According to r²SCAN+rVV10, a shorted capacitor of polar (Pca21) Hf0.5Zr0.5O2 (001) between Si-ended CoSi2(001) electrodes (8 cation planes thick, ordered alloy, fluorite-type CoSi2 strained to fit the film, abrupt single-domain model, polarization counted from cubic fluorite, with 1/2 N added for each outermost cation at its top interface) (remark: not checked against measurements; the electrode is strained by up to 5.1%; such voltages were far off in lab checks, mostly with the wrong sign) has a top-minus-bottom electron barrier asymmetry at D = 0, expressed as a voltage of -0.41 V.